Within GGA-PBEsol, Ag3VTe4 (P-43m) (remark: doubtful) is found to have an electron effective mass m* of 2.78 m_0.
lithium tantalum telluride (LiTaTe2) (P63/mmc, No. 194) was studied in r²SCAN, where its electron effective mass m* equals 0.45 m_0.